formula & space group & theory & ΔH_f [eV per atom] \\
\hline
orthorhombic SnGeSi2O8 & Pmmm, No. 47 & DFT (PBE) & -1.95 \\